Computed values

SiH3(NMe2) adsorbed on AlN(10-10), with one NH2 on each top Al and one H on each top N, molecular adsorption, coverage 1.08 nm⁻²
functional: RPBE-D3//r2SCAN+rVV10
remark: not checked against measurements
adsorption energy E_ads (negative = exothermic): -0.42 eV

Ta(CH3)3Cl2 on C2H5-covered, Al-terminated Al3Ta(110) (C2H5 coverage 5.0 nm⁻²), 1.4 nm² surface supercell
functional: r2SCAN+rVV10//rev-vdW-DF2
remark: the same calculation in rev-vdW-DF2 missed its lab check on clean surfaces
E_ads (negative if bound): -0.47 eV

SiH3CH3 adsorbate on a tetragonal WSi2(112) slab with Si termination and a pre-existing F adlayer of 16.9 atoms nm⁻², 1.24 nm² surface supercell
functional: rev-vdW-DF2
remark: this method missed its lab check on clean surfaces; the surface itself rearranges; the layer rearranges into a lower form than its reference; the layer has a lower arrangement that the search missed; may include a further rebuilding of the surface
E_ads (negative if bound): -0.31 eV
coverage-induced change in adsorption energy from the clean surface (positive if weaker): 0.00 eV

CO adsorbate on hydroxylated α-phase Al2O3(0001) with surface densities of 5.1 nm⁻² terminal OH and 5.1 nm⁻² bridging OH, molecular adsorption, coverage 0.73 nm⁻²
functional: r2SCAN+rVV10
remark: not checked against measurements
adsorption energy E_ads (negative = exothermic): -0.31 eV

HCOOH adsorbed on Ru(0001) precovered with 1.3 dmpd per nm², 1.59 nm² cell, dmpd: 2,4-dimethylpentadienyl
functional: optB88-vdW//rev-vdW-DF2
remark: the same calculation in rev-vdW-DF2 missed its lab check on clean surfaces
E_ads (negative if bound): -0.91 eV

SiH3CH3 adsorbed on the I-precovered Si-terminated C54-TiSi2(111) surface (5.9 I/nm²), 1.36 nm² surface supercell
functional: r2SCAN+rVV10//rev-vdW-DF2
remark: the same calculation in rev-vdW-DF2 missed its lab check on clean surfaces; the layer has a lower arrangement that the search missed
E_ads (negative if bound): -0.29 eV

W(NtBu)2(NMe2)2 adsorbed on Ge(100)-(2×1), with one Cl on each dimer atom, coverage 0.39 per nm², intact
functional: rev-vdW-DF2//r2SCAN+rVV10
remark: not checked against measurements; the gap nearly closes, so it's sensitive to the cell and method
adsorption energy E_ads (negative = exothermic): -0.55 eV

MoF5 on silicon-terminated tetragonal MoSi2(112) with a pre-existing N(CH3)2 coverage of 3.2 per nm², 1.24 nm² surface supercell
functional: RPBE//rev-vdW-DF2
remark: the same calculation in rev-vdW-DF2 missed its lab check on clean surfaces; an adsorbed state may be short-lived; it may split as it lands
E_ads (negative if bound): -1.25 eV
coverage-induced change in adsorption energy from the clean surface (positive if weaker): 0.48 eV

Al(CH3CH(CH2)CH3)2(hfac) adsorbed on Al/Cu-terminated θ-CuAl2(101), hfac: hexafluoroacetylacetonate
functional: rev-vdW-DF2
remark: this method missed its lab check; the surface itself rearranges
E_ads (negative if bound): -1.89 eV
formation energy relative to Al(s), CH4(g), H2O(g), HF(g) and H2(g): 11.15 eV

Zn(C2H5)2 adsorbed on Mo(110) precovered with 3.6 N(CH3)2 per nm², 1.12 nm² cell
functional: RPBE//rev-vdW-DF2
remark: the same calculation in rev-vdW-DF2 missed its lab check on clean surfaces; the layer rearranges into a higher form than its reference, and a lower one may exist; an adsorbed state may be short-lived
E_ads (negative if bound): 1.60 eV

Rh(acac)(cod) adsorbed on Rh(211) precovered with 11.2 H per nm², 1.78 nm² cell, acac: acetylacetonate, cod: 1,5-cyclooctadiene
functional: optB88-vdW//rev-vdW-DF2
remark: the same calculation in rev-vdW-DF2 missed its lab check on clean surfaces
E_ads (negative if bound): -2.06 eV
coverage-induced change in adsorption energy from the clean surface (positive if weaker): 1.40 eV

AlH(CH3)2 adsorbed on the (10-11) facet of Ni2Al3 with Al as the terminating layer
functional: r2SCAN+rVV10//rev-vdW-DF2
remark: the same calculation in rev-vdW-DF2 missed its lab check
E_ads (negative if bound): -1.94 eV
E_f [reference phases: Al(s), CH4(g), H2(g)]: 0.01 eV

Si3H8 adsorbed on (100)-oriented, Co/Si-terminated CoSi after prior adsorption of 8.5 Cl atoms per nm², 1.17 nm² surface supercell
functional: rev-vdW-DF2
remark: this method missed its lab check on clean surfaces; the surface itself rearranges; it may split as it lands
E_ads (negative if bound): -0.40 eV

MeOH adsorbed on Si(111), with one OH on each top Si atom, molecular adsorption, coverage 0.87 nm⁻²
functional: r2SCAN+rVV10
remark: not checked against measurements; an idealized termination
adsorption energy E_ads (negative = exothermic): -0.80 eV

CO on fluorinated anatase-phase TiO2(001) carrying 4.7 singly bonded terminal F per nm², molecular adsorption, coverage 0.78 nm⁻²
functional: ωB97M-V//r2SCAN+rVV10
remark: not checked against measurements; the real surface's reconstruction is left out
adsorption energy E_ads (negative = exothermic): -0.19 eV

SiH2Cl2 adsorbed on Si-terminated Mo3Si(110) with 8.9 × 10¹⁴ atoms/cm² of predeposited Si, 1.35 nm² surface supercell
functional: optB88-vdW//rev-vdW-DF2
remark: the same calculation in rev-vdW-DF2 missed its lab check on clean surfaces
E_ads (negative if bound): -0.55 eV